Compound & Space group & Case & Method & Remark & Result \\
\hline
3C-SiC & - & substitutional vanadium impurity at the silicon site, 3C polytype, charge -1, spin 1, about Td symmetry, nucleus: Si with 4 C at 1.89 Å, 5.34 Å from the atom with the most spin, mean of 12 alike & r2SCAN on HSE06 geometries & - & net spin on the atom (in its Voronoi cell) 0.001 electrons \\
HfO2 & Pca21 & Mg on Hf's site next to Si on Hf's site, charge -1, spin 1/2, about C1 symmetry, nucleus: Hf with 7 O at 2.05 to 2.32 Å, 3.45 Å from the atom with the most spin & DD-PBE0 on HSE06 geometries & this charge is never the stable one; the electron may be partly the host's own & net spin on the atom (in its Voronoi cell) -0.001 electrons \\
ordered Hf$_{0.5}$Zr$_{0.5}$O$_2$ & Pc, #7 & ($\mathrm{F_{O}}$ + $\mathrm{Al_{Hf}}$) complex, polar orthorhombic phase, Hf and Zr in alternate (001) planes, charge +1, spin 1/2, on the O site with 2 Hf and 1 Zr at a mean 2.11 Å, about C1 symmetry, nucleus: Al with 5 O at 1.84 to 1.96 Å, part of the defect, 1.96 Å from the atom with the most spin & DFT-HSE06 & a lower, rearranged state exists & net spin on the atom (in its Voronoi cell) -0.008 electrons; net s spin on the atom (in its PAW sphere) -0.003 electrons; net p spin on the atom (in its PAW sphere) -0.005 electrons; net d spin on the atom (in its PAW sphere) -0.001 electrons \\
Si-I & - & point defect $\mathrm{Co_{i}}$, charge 0, spin 1/2, about D3d symmetry, nucleus: Si with 4 Si at 2.33 to 2.36 Å, 4.49 Å from the atom with the most spin, mean of 6 alike & DD-PBE0 on HSE06 geometries & not HSE06's ground state & net spin on the atom (in its Voronoi cell) -0.002 electrons \\
ZB GaAs & - & ($\mathrm{Ga_{As}}$ + $\mathrm{Ga_{As}}$) complex, charge +1, spin 1/2, about Cs symmetry, nucleus: Ga with 4 Ga at 2.56 to 2.91 Å, part of the defect and with the most spin & DD-PBE0 on HSE06 geometries & the ground state is unsure & net spin on the atom (in its Voronoi cell) 0.215 electrons \\
monoclinic ZrO2 & P21/c & Ge on Zr's site next to interstitial F, charge 0, spin 1/2, about C1 symmetry, nucleus: F with 3 Zr at 2.15 to 2.64 Å and 3 O at 2.40 to 2.46 Å, part of the defect, 2.4 Å from the atom with the most spin & DFT-HSE06 & a lower, rearranged state exists & net spin on the atom (in its Voronoi cell) 0.000 electrons; net p spin on the atom (in its PAW sphere) 0.001 electrons \\